Calculated properties

[GGA-PBE] orthorhombic NbTi₂Hf₂N₅ (Imm2, orthorhombic): theoretical E_gap = 0.00 eV